Simulation summary

1. tetragonal Ni$_{12}$GaSb$_3$ (nickel gallium antimonide) in P4/mmm, tetragonal: DFT-r2SCAN Sb 5s orbital occupancy per atom 1.6, E$_F$-referenced center of mass of the occupied Sb 5s partial DOS -11.13 eV, Sb 5p orbital occupancy per atom 3.5, E$_F$-referenced center of mass of the occupied Sb 5p partial DOS -5.58 eV